First-principles data

* CoSnWO6 (P-31c): r2SCAN+U+rVV10 formation energy per atom -1.89 eV/atom
* Mn2AlSi (I4/mmm): r2SCAN formation energy per atom -0.31 eV/atom
* Zr2TeBr2 (P6_3/mmc): r2SCAN+D4 formation energy per atom -1.31 eV/atom
* Ga2SnO3 (R-3): r2SCAN+rVV10 formation energy per atom -1.62 eV/atom
* ReMn3C (Pm-3m): r2SCAN formation energy per atom 0.16 eV/atom
* Bi3CuO6 (P2/m): r2SCAN+U+rVV10 formation energy per atom -1.15 eV/atom
* FrDy2AlO5 (R32): r2SCAN formation energy per atom -3.31 eV/atom
* ScFe2Ge (P6_3/mmc): r2SCAN formation energy per atom -0.14 eV/atom
* Cu2VS2 (P63/mmc): r2SCAN+rVV10 formation energy per atom -0.45 eV/atom
* MnGeTeO6 (Pna2_1): r2SCAN+U+rVV10 formation energy per atom -1.50 eV/atom
* Mn2FeRu (I4/mmm): r2SCAN formation energy per atom -0.03 eV/atom
* GeSeS3 (Pbcm): r2SCAN+rVV10 formation energy per atom -0.19 eV/atom